Crystal & Space group & Theory & Result \\
\hline
BaPbSn2Te4 & P2/m & r2SCAN+rVV10 & E_hull 51 meV atom⁻¹; cohesive energy E_c 3.53 eV per atom; crystallographic density D_x 6.42 g/cc; formation energy with SOC -0.712 eV per atom \\
BeMoF5 & C2/c & r2SCAN+U & Mo quadrupolar coupling constant C_Q (absolute value) 0.650 MHz; highest ν_NQR(Mo) 0.194 MHz \\
Mg14ZnNiO16 & Pmmm & r2SCAN+U & mean Mg Bader volume 4.5 Å³; mean Zn Bader volume 8.4 Å³; mean Ni Bader volume 8.7 Å³; mean O Bader volume 13.7 Å³ \\
Sc2NbB6 & P6/mmm & r2SCAN meta-GGA & shear modulus μ 239 GPa; E 533 GPa; Poisson coefficient 0.11; crystallographic density D_x 4.75 g/cc; hydrostatic bulk modulus 229 GPa; universal elastic anisotropy (A_U) 0.12 \\
Ge3O4 & P42/mbc & r2SCAN meta-GGA & enthalpy of formation -1.46 eV per atom \\
Cs2Ag2ThSe4 & C2/m & r2SCAN+rVV10 & hole effective mass along [010] 0.39 m_0; hole effective mass along the a axis 2.1 m_0 \\
Rb2SnTe5 & I4/mcm & r2SCAN+rVV10 & NN Sn–Te separation 2.79 Å; nearest-neighbour spacing d(Te–Te) 3.04 Å; NN Rb–Te separation 3.65 Å \\
CaMn5I12 & C2/m & r2SCAN+U+rVV10 & enthalpy of formation -1.01 eV per atom \\